{"formula": "BaSr4Ca8 (110) surface", "sg": "C2/m", "case": "15.5-Å-thick slab", "xc": "HISS", "E_vac − EF [eV]": 2.70}
{"formula": "ZrTeHI", "sg": "R3m", "case": "two-dimensional structure, 4-layer stack", "xc": "rVV10", "remark": "doubtful", "E_vac − EF [eV]": 3.10}
{"formula": "Cr2Ta2C3 (110) surface", "sg": "C2/m", "case": "8.6-Å-thick slab", "xc": "LDA", "E_vac − EF [eV]": 3.67}
{"formula": "Ba2AuCu", "sg": "Fm-3m", "case": "(110) surface, 11.0 Å film", "xc": "v2-sregTM", "E_vac − EF [eV]": 2.38}